Crystal	Symmetry	System	Theory	Result
BiSbO3	Pna21	+1.5% uniaxial deformation along [100]	r2SCAN	maximum first-shell Sb–neighbour separation r_max 2.019 Å; mean lateral strain ε_lat -0.406 %
ordered GaP0.8Sb0.2	Imm2	-	HSE06	maximum first-shell Sb–neighbour separation r_max 2.616 Å
Co2SbAsS2	P21	+3% uniaxial deformation along [001]	HSE06	maximum first-shell Sb–neighbour separation r_max 2.513 Å; mean lateral strain ε_lat -0.318 %
ordered Al0.5Ga0.5Sb0.25As0.75	Pmm2	+0.75% (001) biaxial strain	HSE06	maximum first-shell Sb–neighbour separation r_max 2.621 Å; out-of-plane strain ε⊥ for the (001) orientation -0.687 %